{"formula": "BiMn3", "sg": "Cmcm", "xc": "r²SCAN", "formation energy per atom [eV/atom]": 0.01}
{"formula": "IrLuSi3", "sg": "I4mm", "case": "(101) surface plane", "xc": "r²SCAN", "surface formation energy [J m-2]": 1.32}
{"formula": "PbCu2SiSe4", "sg": "P3121", "xc": "r²SCANh", "magnetic moment [Bohr magnetons per atom]": 0.00}
{"formula": "Mo2WO6", "sg": "P42/mnm", "case": "double counting: following, bands: r2scan, kelvin: 600, wavelength: 633", "xc": "r²SCAN+DMFT at 600 K with no U on the anions", "DMFT reflectance at 633 nm [%]": 29, "DMFT absorption coefficient at 633 nm [per μm]": 28.4, "optical absorption edge of the insulator at α = 5 μm⁻¹ from dynamical mean-field theory [eV]": 0.5, "α_sol (200 nm film, DMFT) [%]": 95}
{"formula": "CuGaGe2P4", "sg": "Pmm2", "xc": "r²SCAN+rVV10", "volumetric mass density [g/cm³]": 4.34, "cohesive energy of the solid [eV/atom]": 3.89, "density of states at the Fermi level [per eV per atom]": 0.049}
{"formula": "InZnPS", "sg": "R3m", "case": "(01-18) surface plane", "xc": "r²SCAN", "surface formation energy [J m-2]": 0.58}
{"formula": "ZnAs2Cl2", "sg": "R-3m", "xc": "r²SCAN+D4", "bulk elastic modulus [GPa]": 25}
{"formula": "GaZnMg2", "sg": "I4/mcm", "case": "(001) surface plane", "xc": "r²SCAN", "surface formation energy [J m-2]": 0.82}
{"formula": "B2 MoW", "xc": "r²SCAN", "bulk elastic modulus [GPa]": 298}
{"formula": "Ni3CoSi8", "sg": "I4/mmm", "xc": "r²SCAN", "volumetric mass density [g/cm³]": 4.99, "decomposition energy ΔEd (compound minus competing phases) [meV atom⁻¹]": -6, "cohesive energy of the solid [eV/atom]": 5.07, "density of states at the Fermi level [per eV per atom]": 0.12}
{"formula": "ZnSiS3", "sg": "C2221", "case": "temperature: 300, mass of: Zn, mass: 9.0", "xc": "Boltzmann equation in r²SCAN+rVV10, with Zn's mass set to 9", "average lattice thermal conductivity at 300 K (BTE, r2SCAN) with the atomic mass of one element changed [W/(m K)]": 15.57, "phonon thermal conductivity κph in the highest-κ direction at 300 K, from the Boltzmann equation with r2SCAN and a modified mass for one element [W/(m K)]": 18.92, "r2SCAN BTE phonon thermal conductivity κph in the direction of poorest heat conduction at 300 K, with one element assigned a different mass [W/(m K)]": 9.62, "κL,max/κL,min at 300 K (r²SCAN, BTE, mass of one element modified)": 1.97, "isotopically pure average lattice thermal conductivity at 300 K (r2SCAN, BTE, one element's mass changed) [W/(m K)]": 15.82, "average frequency-normalised phonon broadening at 300 K from Boltzmann transport in r2SCAN with a modified mass for one element [%]": 0.59}
{"formula": "2H-TaS2", "xc": "vdW-DF3-opt2", "calculated energy band gap [eV]": 0.00}